Simulation summary

SrMg2PtIn (I4mm) was studied in r2SCAN meta-GGA, where its states at Fermi level with spin-orbit coupling equals 0.52 per eV per atom.
Within r2SCAN meta-GGA, LaPd4Ga6 (P-6m2) is found to have an electrons per atom (filled shells, La 5d) of 2.1, a band centre from the Fermi level (filled shells, La 5d) of -2.65 eV, an electrons per atom (filled shells, La 4f) of 0.2, a band centre from the Fermi level (filled shells, La 4f) of -1.93 eV, an electrons per atom (filled shells, Pd 4d) of 9.2 and a band centre from the Fermi level (filled shells, Pd 4d) of -3.65 eV.
Within r2SCAN meta-GGA, K3Mg2H7 (I4/mmm) is found to have an energy of formation of -0.35 eV/atom.
Within r2SCAN meta-GGA, TiAlSi (Cmcm) is found to have a shear modulus of 99.1 GPa, a Young's modulus of 236 GPa, a Poisson ratio of 0.19, a density of 3.83 g/cm³, a hydrostatic bulk modulus of 127 GPa and a universal anisotropy index of 0.56.
Within r2SCAN meta-GGA, AgAu(CN)4 (P2/c) is found to have an elastic constant (C11) of 59.8 GPa, an elastic constant (C12) of 24.7 GPa, an elastic constant (C13) of 37.2 GPa, an elastic constant (C22) of 16.7 GPa, an elastic constant (C23) of 16.9 GPa and an elastic constant (C33) of 28.7 GPa.
Within r2SCAN + SOC, Sr2Ag2TeSeF2 (P4mm) is found to have a valence spin splitting of 0.00 meV, a valence spin splitting coefficient α of 0.08 eV Å, a conduction spin splitting of 0.00 meV and a conduction spin splitting coefficient α of 0.07 eV Å.
K2TlGaF6 (R-3) was studied in r2SCAN meta-GGA, where its field gradient Vzz (K) equals 1.24 ×10²¹ V/m², its field gradient's asymmetry (K) equals 0.00, its quadrupole coupling size (K) equals 1.81 MHz, its highest NQR line (K) equals 0.904 MHz, its field gradient Vzz (Tl) equals 6.11 ×10²¹ V/m² and its field gradient's asymmetry (Tl) equals 0.00.
Within r2SCAN meta-GGA, La2Co3CuAs4 (P-4m2) is found to have a resistivity times mean free path along worst axis of 101 ×10⁻¹⁶ Ω m².
KSmS2 (R-3m) was studied in r2SCAN+rVV10, where its bulk modulus equals 47 GPa.
Within r2SCAN meta-GGA, Ag3AuF8 (C222) is found to have a mean Bader charge (Ag) of 1.11 e, a mean Bader charge (Au) of 1.54 e and a mean Bader charge (F) of -0.61 e.
Zr2RhGa2 (C2/m) was studied in r2SCAN meta-GGA, where its nearest neighbours (Rh–Ga) equals 2.44 Å, its nearest neighbours (Ga–Ga) equals 2.51 Å and its nearest neighbours (Zr–Ga) equals 2.80 Å.
TlNpTiCl6 (P-31c) was studied in r2SCAN+U, where its mean Bader basin volume (Tl) equals 34.2 Å³, its mean Bader basin volume (Np) equals 21.4 Å³, its mean Bader basin volume (Ti) equals 12.2 Å³ and its mean Bader basin volume (Cl) equals 34.2 Å³.
Within r2SCAN meta-GGA, Co5Al2GeB2 (P4/mbm) is found to have a volume of 10.1 Å³/atom.
Within r2SCAN meta-GGA, EuTiSiO5 (C2/c) is found to have a mean electron mass of 3.60 m_e.
Within r2SCAN meta-GGA, Nb3NiC (Cmcm) is found to have an energy of formation of -0.40 eV/atom.
PbNiO3 (R3c) was studied in r2SCAN+U, where its bulk modulus equals 151 GPa.
Within r2SCAN meta-GGA, BaGeF6 (R-3m) is found to have a mean electron mass of 0.60 m_e.
Within r2SCAN meta-GGA, Y7SbS5 (Cmcm) is found to have a mean Bader charge (Y) of 1.57 e, a mean Bader charge (Sb) of -2.17 e and a mean Bader charge (S) of -1.74 e.
Within r2SCAN meta-GGA, Ta6NbRu2 (C2/m) is found to have an interband ε2 (3 eV) of 18 and an interband ε2 (5 eV) of 14.
BaCaSi (Pnma) was studied in r2SCAN meta-GGA, where its shear modulus equals 20.3 GPa, its Young's modulus equals 50.6 GPa, its Poisson ratio equals 0.25, its density equals 3.44 g/cm³, its hydrostatic bulk modulus equals 33.2 GPa and its universal anisotropy index equals 0.38.
TlOs(SO4)2 (C2/m) was studied in r2SCAN meta-GGA, where its electron mass (at 11° from c) equals 31 m_e and its electron mass (along b) equals 35 m_e.
Rb2SrBe2H8 (R-3m) was studied in r2SCAN + SOC, where its r2SCAN gap with the coupling equals 4.76 eV.
Within HSE06 hybrid DFT, Ba2CuTeO6 (I4/mmm) is found to have a calculated band gap of 2.97 eV.
ZnHfCl6 (P-31c) was studied in r2SCAN+rVV10, where its energy above hull equals 0.0 meV/atom, its cohesive energy equals 3.92 eV/atom, its density equals 3.86 g/cm³ and its formation energy with spin-orbit coupling equals -1.888 eV/atom.
Within r2SCAN meta-GGA, NaAu3Ge (Pa-3) is found to have a plasmonic quality −ε1/ε2 at 633 nm of 0.19, a sunlight absorbed by an opaque piece of 37 %, a daylight through a 10 nm film of 20 % and a mean interband ε2 from 800 to 2500 nm of 54.
Sc4InSnN (Cmcm) was studied in r2SCAN meta-GGA (remark: metallic, and in good metals electrons carry most of the heat), where its bulk over shear modulus equals 1.78, its longitudinal sound speed equals 5.53 km/s, its transverse sound speed equals 3.14 km/s, its mean sound speed equals 3.49 km/s, its Debye temperature equals 379 K and its minimum lattice thermal conductivity equals 0.88 W/(m K).
Within r2SCAN+rVV10, Cs3VS4 (Pnma) is found to have an energy of formation of -1.45 eV/atom.
Within r2SCAN shifted to the HSE06 gap, Rb2Ni3S4 (Fmmm) is found to have a calculated onset above band gap of 0.38 eV, an onset of direct absorption at 10 per μm of 2.91 eV, a direct absorption at 589 nm of 0.00 per μm and an efficiency of an ideal solar cell 0.5 μm thick by direct absorption of 8.2 %.
Within r2SCAN meta-GGA, Ba2Pd6InSn (C2/m) is found to have a resistivity times mean free path along worst axis of 37.9 ×10⁻¹⁶ Ω m².
Within r2SCAN+rVV10, C13H10ClN3O3 (P-1) is found to have a nearest neighbours (H–N) of 1.04 Å, a nearest neighbours (C–H) of 1.08 Å, a nearest neighbours (C–O) of 1.22 Å, a nearest neighbours (C–N) of 1.33 Å, a nearest neighbours (C–C) of 1.38 Å and a nearest neighbours (C–Cl) of 1.72 Å.
Pd8CuGa2 (Immm) was studied in r2SCAN meta-GGA, where its states at the Fermi level per eV per atom of its element (Pd 4d) equals 0.51, its states at the Fermi level per eV per atom of its element (Cu 3d) equals 0.27, its states at the Fermi level per eV per atom of its element (Ga 4s) equals 0.095 and its states at the Fermi level per eV per atom of its element (Ga 4p) equals 0.33.
Within r2SCAN meta-GGA, Hf8Fe2Pt (C2/m) is found to have a states at the Fermi level per eV per atom of its element (Hf 5d) of 0.68, a states at the Fermi level per eV per atom of its element (Fe 3d) of 0.57 and a states at the Fermi level per eV per atom of its element (Pt 5d) of 0.22.